Computed values

Q: What does LAK on r2SCAN geometries give for an O atom (bonded to 2 In and 1 Ga at 1.80 to 2.19 Å) in amorphous InGaZnO4 quenched at 270 K/ps (quenched sample no. 5, free of defects) (remark: such values missed their lab check; a learned potential made the glass)?
A: The ¹⁷O NMR quadrupolar coupling parameter C_Q is 3.79 MHz.